compound; symmetry; method; mean interband ε2 from 800 to 2500 nm
Ca2Au3ZnGe4; P-4m2, #115; r2SCAN; 29
V4NiAuC2; P-6m2, #187; r2SCAN; 44
HfNi2Ir; P4/mmm, #123; r2SCAN; 26
W5RuIr4; P4/mmm, #123; r2SCAN; 26
La2HfRh3As4; P-4m2, #115; r2SCAN; 23
V7W6; R-3m, #166; r2SCAN; 47
ZrFePt2; I4/mmm; r2SCAN; 17
MgNi2Si2; I4/mmm, #139; r2SCAN; 39